DFT results

MACE-MPA-0 (machine-learned potential) run on Ni3PdSn3 (Cm) (remark: without LO-TO splitting) finished: highest zone-center phonon frequency = 221 cm-1
r2SCAN run on ZrPtSn2S8 (C2/m) finished: mean distance from the Pt site to its 6 nearest neighbours = 2.414 Å
r²SCAN+SOC run on PbCd2SeTe2 (P3m1) finished: hole mass (harmonic mean over directions) = 0.281 m_e
MACE-MPA-0 (machine-learned potential) run on Al3N4Sc (R3m), -0.75% biaxial strain in the (11-20) plane finished: energy relative to the unstrained cell = 1.356 meV/atom, mean in-plane stress, positive in tension = -2.496 GPa